Calculated properties

Compound; Symmetry; Functional; Mass density [g/cm³]; Decomposition energy ΔE_d (compound minus competing phases) [meV/atom]
NiCs4OF4; P4/nmm; r²SCAN+U; 5.00; 84